| compound | symmetry | case | functional | remark | result |
|---|---|---|---|---|---|
| CeFeSi | P4/nmm, tetragonal | - | r²SCAN | - | interband ε2 (3 eV) 12; interband ε2 (5 eV) 8.8 |
| Cl<sub>6</sub>K<sub>3</sub>Lu | R-3, rhombohedral | - | r²SCAN+rVV10 | - | quadrupole coupling size (Cl) 7.59 MHz; highest NQR line (Cl) 3.81 MHz |
| Cu<sub>2</sub>Ge(PO<sub>4</sub>)<sub>2</sub>(OH)<sub>2</sub>·4H<sub>2</sub>O | P2<sub>1</sub>/c, monoclinic | - | r²SCAN+U | - | energy above hull 0.0 meV/atom; density 3.09 g/cm³ |
| Au<sub>2</sub>GaSc | P6<sub>3</sub>/mmc, hexagonal | - | r²SCAN | metallic, and in good metals electrons carry most of the heat | bulk over shear modulus 2.70; longitudinal sound speed 4.02 km/s; transverse sound speed 2.00 km/s; mean sound speed 2.24 km/s; Debye temperature 253 K; minimum lattice thermal conductivity 0.64 W/(m K) |
| Ba<sub>2</sub>Bi<sub>2</sub>Mg<sub>2</sub>Sb | C2/m, monoclinic | - | r²SCAN+rVV10 | - | field gradient Vzz (Ba) 11.1 ×10²¹ V/m²; field gradient's asymmetry (Ba) 0.17; quadrupole coupling size (Ba) 63.3 MHz; highest NQR line (Ba) 31.8 MHz; field gradient Vzz (Mg) -0.49 ×10²¹ V/m²; field gradient's asymmetry (Mg) 0.73 |
| Nd3CuSiS7 | P6_3 | - | r²SCAN | - | electron mass (in the ab plane) 1.0 m_e; electron mass (along c) 0.62 m_e |
| CuGaPtRh | F-43m, cubic | - | r²SCAN | - | states at Fermi level with spin-orbit coupling 0.33 per eV per atom |
| Ti5Nb | Amm2 | - | r²SCAN | - | mean Bader basin volume (Ti) 15.9 Å³; mean Bader basin volume (Nb) 25.7 Å³ |
| Ba<sub>2</sub>S<sub>6</sub>Th | P4<sub>2</sub>/nmc, tetragonal | - | r²SCAN+rVV10 | - | mean Bader charge (Ba) 1.52 e; mean Bader charge (Th) 2.33 e; mean Bader charge (S) -0.89 e |
| F<sub>6</sub>LaV | Fm-3m, cubic | - | r²SCAN+U | - | electrons per atom (filled shells, F 2p) 5.5; band centre from the valence band top (filled shells, F 2p) -4.60 eV |
| Mg<sub>6</sub>NiPd<sub>5</sub> | Cmmm, orthorhombic | - | r²SCAN | - | states at the Fermi level per eV per atom of its element (Ni 3d) 0.53; states at the Fermi level per eV per atom of its element (Pd 4d) 0.15 |
| AgCo<sub>2</sub>Hf<sub>2</sub> | P4/mbm, tetragonal | - | r²SCAN | - | plasma frequency 2.91 eV; rms Fermi velocity 2.77 ×10⁵ m/s; resistivity times mean free path 17.6 ×10⁻¹⁶ Ω m²; lowest plasma frequency 2.91 eV; highest plasma frequency 2.93 eV; resistivity times mean free path along best axis 17.5 ×10⁻¹⁶ Ω m² |
| GaNiTi<sub>2</sub> | P4/mmm, tetragonal | - | r²SCAN | - | mean interband ε2 from 800 to 2500 nm 33 |
| TaW5Mo2 | Pbam | - | r²SCAN | - | resistivity times mean free path along worst axis 11.0 ×10⁻¹⁶ Ω m² |
| Au<sub>2</sub>Ga<sub>2</sub>MgSc | P-3m1, trigonal | - | r²SCAN | - | absorption of a small sphere in water (400 to 700 nm) 17 μm²/μm³; absorption of a small sphere in water (700 to 1350 nm) 7.0 μm²/μm³ |
| ZrCr6Ge6 | Amm2 | - | r²SCAN | - | log moment slope with log volume 2.24; hydrostatic bulk modulus 85.4 GPa |
| GaSbTa<sub>6</sub> | Pm-3, cubic | 121Sb Mössbauer spectrum | r²SCAN | - | isomer shift against InSb (Sb) 3.70 mm/s; quadrupole coupling (Sb) 0.00 mm/s |
| CaF<sub>6</sub>FeRb<sub>2</sub> | I4/mmm, tetragonal | - | r²SCAN+U | - | energy above hull 0.0 meV/atom; density 3.95 g/cm³ |
| InIr<sub>4</sub>Te<sub>8</sub> | F-43m, cubic | - | r²SCAN+rVV10 | - | calculated band gap 0.00 eV |
| Mo<sub>6</sub>Nb<sub>3</sub>W | P2<sub>1</sub>/m, monoclinic | - | r²SCAN | - | mean Bader charge (Nb) 0.62 e; mean Bader charge (W) -0.16 e; mean Bader charge (Mo) -0.28 e |
| K2LiIn3I6 | C2/m | - | r²SCAN+rVV10 | - | mean Bader basin volume (K) 22.3 Å³; mean Bader basin volume (Li) 4.6 Å³; mean Bader basin volume (In) 33.4 Å³; mean Bader basin volume (I) 53.7 Å³ |
| CoMnSb | P4/nmm, tetragonal | - | r²SCAN | - | electrons per atom (filled shells, Sb 5p) 3.8; band centre from the Fermi level (filled shells, Sb 5p) -3.96 eV |
| EuIO<sub>2</sub>Sb | Cmcm, orthorhombic | - | r²SCAN | - | quadrupole coupling size (Sb) 334 MHz; highest NQR line (Sb) 99.4 MHz; field gradient Vzz (O) 5.80 ×10²¹ V/m²; field gradient's asymmetry (O) 0.78; quadrupole coupling size (O) 3.59 MHz; highest NQR line (O) 0.984 MHz |
| CaSnAs | P4/nmm | - | r²SCAN+rVV10 | - | shear modulus 28.7 GPa; Young's modulus 72.1 GPa; Poisson ratio 0.25; density 4.84 g/cm³; hydrostatic bulk modulus 48.7 GPa; universal anisotropy index 1.2 |